DFT results

| Formula | Space group | Case | Method | Remark | Result | expt. |
|---|---|---|---|---|---|---|
| ScAlO3(11-20) surface | R3c | film thickness 10.1 Å | DFT-PBEsol | - | conduction band minimum below the vacuum level 2.8 eV | - |
| FePdAs2Se2(100) surface | P2_1 | film thickness 11.7 Å | DFT-PBE | doubtful: it includes the strain energy of another functional's geometry | E_surf 0.8 J m⁻² | - |
| C15 HfZn2 | Fd-3m | - | DFT-PBEsol | doubtful | electronic DOS in a window of about ±0.4 eV centered on the Fermi energy 0.907 states/eV per atom | - |
| ScCuTe2 | P3m1 | (11-20) surface, 8.5 Å film | DFT-r2SCAN | - | calculated minimum direct band gap 1.259 eV | - |
| α-cristobalite SiO2(100) surface | - | film thickness 5.0 Å | DFT-HSE06 | - | calculated electronic band gap 7.6 eV | bulk SiO2 (phase not stated): band gap = 9.0 eV (indirect) |
| PdP2 | C2/c | (001) surface, 9.9 Å film | PET-OMat-S (machine-learned potential) | - | E_surf 1.4 J m⁻² | - |
| ordered Ga0.5Al0.5Sb | R3m | zinc substitutional on aluminum (Zn_Al), sublattice concentration 1/7 | DFT-PBEsol | - | unit-cell parameter a 4.317 angstrom; lattice constant c 21.31 angstrom; average distance from the dopant site to its 4 nearest neighbors 2.599 angstrom; relative change in volume per atom -0.603 % | - |
| ordered PtS0.5Se1.5 | Pm | rhodium substitutional on platinum (Rh_Pt) (next to 2 S and 4 Se), sublattice concentration 1/8 | DFT-PBE | - | electronic DOS in a window of about ±0.4 eV centered on the Fermi energy 0.204 states/eV per atom | - |
| RuCu2Al6 | P-3m1 | neutral Cu vacancy, 36-atom cell, from the pure elements | SCAN | doubtful: it includes the strain energy of another functional's geometry | defect formation enthalpy ΔHf 1.4 eV | - |
| InGaSSe | R3m | 2D form, 1-layer slab | DFT-HSE06 | - | IP 6.4 eV | - |
| Mo3Al | Immm | (010) surface, 8.8 Å film | PW91 | - | E_surf 2.5 J m⁻² | - |
| W3VS8 | Pmm2 | - | PBE+D3(BJ) | - | electronic DOS in a window of about ±0.4 eV centered on the Fermi energy 0.235 states/eV per atom | - |